Simulation summary

Task: estimate the TASK on r2SCAN geometries result for BN in the cubic F-43m structure with 6.25% of the B atoms replaced by Si (5.3×10²¹ cm⁻³) (periodic array of neutral dopants, at the undoped r2SCAN lattice, no spin-orbit coupling) (remark: not checked against measurements; the Fermi level is uncertain).
Answer: E<sub>F</sub> − E<sub>C</sub> 1.254 eV

Task: estimate the r²SCAN result for ZnO (space group P63mc) doped with 1.2×10²¹ cm⁻³ P (2.78% of the Zn sublattice) (periodic array of neutral dopants, at the undoped r2SCAN lattice, site symmetry m, no spin-orbit coupling) (remark: not checked against measurements; another form is close in energy, and other methods may prefer it).
Answer: E<sub>F</sub> − E<sub>C</sub> 0.950 eV